DFT results

crystal	case	functional	remark	log10 of the rate constant of the forward reaction in s⁻¹ at 200 °C	log10 of the rate constant of the forward reaction in s⁻¹ at 300 °C	log10 of the rate constant of the forward reaction in s⁻¹ at 400 °C	common logarithm of the rate constant of the back reaction in s⁻¹ at 300 °C
reaction cyclo[C(CHC)CHCHCHCH]* → CHCHCHC(CH)CHC* on Ru(0001) precovered with 3.9 O per nm²	surface cell area 1.02 nm²	harmonic transition-state theory on rev-vdW-DF2	this method missed its lab check on clean surfaces' barriers; the layer rearranges into a higher form than its reference, and a lower one may exist	1.5	3.5	4.9	8.8